* AgCs2F4 (Cmce): BEEF-vdW Ag spin magnetic moment ms 0.51 Bohr magnetons